Simulation summary

With r2SCAN meta-GGA, we obtain for SrCaAl2 (space group Amm2) a quadrupole coupling size (Ca) of 0.073 MHz and a highest NQR line (Ca) of 0.015 MHz.

With r2SCAN meta-GGA, we obtain for Pd2PtIn (space group Pmmn) a quadrupole coupling size (In) of 26.7 MHz and a highest NQR line (In) of 4.38 MHz.

With r2SCAN meta-GGA, we obtain for K2Mg[B6O7(OH)6]2·4H2O (space group P-1) a quadrupole coupling size (Mg) of 3.48 MHz and a highest NQR line (Mg) of 1.03 MHz.

With r2SCAN meta-GGA, we obtain for HfTiAl2 (space group P4/mmm) a quadrupole coupling size (Ti) of 16.2 MHz, a highest NQR line (Ti) of 3.47 MHz, a field gradient Vzz (Al) of -2.46 ×10²¹ V/m², a field gradient's asymmetry (Al) of 0.00, a quadrupole coupling size (Al) of 8.73 MHz and a highest NQR line (Al) of 2.62 MHz.

Calculations on zirconium trichloride (space group P63/mcm) with r2SCAN+rVV10 yield a quadrupole coupling size (Cl) of 8.24 MHz and a highest NQR line (Cl) of 4.24 MHz.

Calculations on BaPd5Sb2 (space group Immm) with r2SCAN meta-GGA yield a quadrupole coupling size (Sb) of 245 MHz and a highest NQR line (Sb) of 66.6 MHz.

Calculations on Ba2CuO4 (space group I4/mmm) with r2SCAN meta-GGA yield a quadrupole coupling size (Cu) of 10.5 MHz and a highest NQR line (Cu) of 5.27 MHz.

Calculations on TiNbS4 (space group C2/m) with r2SCAN+rVV10 yield a quadrupole coupling size (Nb) of 45.7 MHz and a highest NQR line (Nb) of 7.59 MHz.

With r2SCAN+rVV10, we obtain for BaLaCuSe3 (space group Pnma) a quadrupole coupling size (La) of 17.8 MHz, a highest NQR line (La) of 3.79 MHz, a field gradient Vzz (Cu) of -1.30 ×10²¹ V/m², a field gradient's asymmetry (Cu) of 0.01, a quadrupole coupling size (Cu) of 6.94 MHz and a highest NQR line (Cu) of 3.47 MHz.

Calculations on Y5Ge2Sb (space group I4/mcm) with r2SCAN meta-GGA yield a quadrupole coupling size (Sb) of 19.7 MHz and a highest NQR line (Sb) of 5.91 MHz.

With r2SCAN+rVV10, we obtain for Sr4GaAs4 (space group P42/nmc) a quadrupole coupling size (Ga) of 3.33 MHz, a highest NQR line (Ga) of 1.66 MHz, a field gradient Vzz (As) of 13.3 ×10²¹ V/m², a field gradient's asymmetry (As) of 0.21, a quadrupole coupling size (As) of 99.7 MHz and a highest NQR line (As) of 50.2 MHz.

Calculations on HfCo4Si2 (space group P42/mnm) with r2SCAN meta-GGA yield a quadrupole coupling size (Co) of 17.3 MHz, a highest NQR line (Co) of 3.71 MHz, a field gradient Vzz (Si) of -1.18 ×10²¹ V/m² and a field gradient's asymmetry (Si) of 0.34.

Calculations on Li4Be3(PO4)3Cl (space group P-43n) with r2SCAN meta-GGA yield a quadrupole coupling size (Be) of 0.088 MHz, a highest NQR line (Be) of 0.044 MHz, a field gradient Vzz (P) of -0.177 ×10²¹ V/m², a field gradient's asymmetry (P) of 0.00, a field gradient Vzz (O) of 9.26 ×10²¹ V/m² and a field gradient's asymmetry (O) of 0.34.

With r2SCAN meta-GGA, we obtain for LaCuGe (space group P-6m2) a quadrupole coupling size (Cu) of 50.0 MHz, a highest NQR line (Cu) of 25.0 MHz, a field gradient Vzz (Ge) of -1.26 ×10²¹ V/m², a field gradient's asymmetry (Ge) of 0.00, a quadrupole coupling size (Ge) of 5.97 MHz and a highest NQR line (Ge) of 0.995 MHz.

Calculations on CaVGe3 (space group P63/mmc) with r2SCAN meta-GGA yield a quadrupole coupling size (V) of 3.95 MHz, a highest NQR line (V) of 0.846 MHz, a field gradient Vzz (Ge) of 3.40 ×10²¹ V/m², a field gradient's asymmetry (Ge) of 0.08, a quadrupole coupling size (Ge) of 16.1 MHz and a highest NQR line (Ge) of 2.68 MHz.

Calculations on BiAl2S4 (space group P4/nnc) with r2SCAN meta-GGA yield a quadrupole coupling size (S) of 6.65 MHz and a highest NQR line (S) of 3.37 MHz.